DFT results

PBE gives the barium tantalum tin oxide Ba3TaSn2O9 (P4/mmm) a mass density of 7.194 g/cm3, an average nearest-neighbor distance of 2.238 Å, a length of lattice vector a of 4.197 Å, a lattice parameter c of 12.77 Å and a mean distance d_avg of the 6 nearest atoms from the Sn site of 2.137 Å. In experiments on ScN (Fm-3m), the formation enthalpy is -313.8 kJ/mol (cubic, 298 K). PBEsol gives the scandium nitride ScN (Fm-3m) a formation energy from the elements of -2.11 eV atom⁻¹. AM05 gives AlAg intermetallic (R-3m) an average volume per atom of 16.2 Å³ per atom. LDA (VWN) predicts that TiSiO4 (Cmmm) has a harmonic average of the effective mass of holes over crystal directions of 1.739 m_e.